DFT results

r2SCAN+rVV10 gives the (0121) surface of BaSrZn3 (space group Cmcm) (ending in Ba over 2 Zn (out of Sr2Zn6), Ba, half a plane of Sr2Zn6, Ba, Sr2Zn4 (out of Sr2Zn6) and Ba) an outer atoms move out from slab middle (Ba) of -0.01 Å.
r2SCAN meta-GGA predicts that the (011) surface of AgNb3O8 (space group Ibam) (ending in O over O) has an outer atoms move out from slab middle (O) of 0.20 Å.
r2SCAN+rVV10 predicts that monoclinic Ba₂SiSe₄(101̄) (space group P2₁/m) (Ba-terminated, with Se beneath) has an outer atoms move out from slab middle (Ba) of -0.23 Å.
r2SCAN+rVV10 predicts that a (010)-oriented surface of monoclinic antimony orthophosphate (SbPO₄) (space group P2₁/m) (O-terminated, with SbPO₂ beneath) has an outer atoms move out from slab middle (O) of -0.01 Å.
r2SCAN+rVV10 gives orthorhombic SrYAgSe₃(011) (space group Cmcm) (Ag-terminated, with Se beneath) an outer atoms move out from slab middle (Ag) of -0.08 Å.
r2SCAN meta-GGA predicts that the (100) surface of CuAsSe (space group Pbcn) (ending in CuSe over As) has an outer atoms move out from slab middle (Se) of 0.05 Å and an outer atoms move out from slab middle (Cu) of -0.46 Å.
r2SCAN meta-GGA predicts that trigonal BaZn₃(BO₃)₂F₂(101̄0) (space group P3̄) (terminated by ZnF (out of ZnBF), with O, B (out of ZnBF) and O beneath) has an outer atoms move out from slab middle (Zn) of -0.29 Å and an outer atoms move out from slab middle (F) of -0.51 Å.
r2SCAN meta-GGA predicts that orthorhombic ScAlGe(010) (space group Cmcm) (terminated by half a plane of Al, with Ge beneath) has an outer atoms move out from slab middle (Al) of -0.33 Å.
r2SCAN meta-GGA gives the (101) surface of CuCd2InS4 (space group I-42m) (ending in half a plane of Cu over S) an outer atoms move out from slab middle (Cu) of -1.02 Å.
r2SCAN meta-GGA predicts that cubic TmAl₂(100) (space group Fd3̄m) (terminated by half a plane of Tm, with 2 Al beneath) has an outer atoms move out from slab middle (Tm) of -0.11 Å.
r2SCAN+U gives orthorhombic KNa₂FeO₃(001) (space group Pnma) (terminated by 2 Na, with O beneath) an outer atoms move out from slab middle (Na) of -0.12 Å.
r2SCAN meta-GGA gives the (100) surface of Cs2Na3TlO4 (space group P21/c) (ending in Na over Na and 2 Cs) an outer atoms move out from slab middle (Na) of -0.10 Å.
r2SCAN meta-GGA predicts that tetragonal Sc₂Cr₃Si₄(001) (space group P4₁2₁2) (terminated by half a plane of Cr, with Sc beneath) has an outer atoms move out from slab middle (Cr) of -0.12 Å.
r2SCAN meta-GGA gives tetragonal URhGa₅(112) (space group P4/mmm) (terminated by 2 Ga, with URhGa beneath) an outer atoms move out from slab middle (Ga) of 0.02 Å.
r2SCAN meta-GGA gives monoclinic Cs₂RbCo(CN)₆(001) (space group P2₁/c) (terminated by half a plane of Cs₂N₂, with C beneath) an outer atoms move out from slab middle (Cs) of -0.45 Å and an outer atoms move out from slab middle (N) of 0.03 Å.
r2SCAN+rVV10 predicts that rock-salt mercury(II) telluride(110) (space group Fm3̄m) (HgTe-terminated, with HgTe beneath) has an outer atoms move out from slab middle (Hg) of -0.17 Å and an outer atoms move out from slab middle (Te) of 0.01 Å.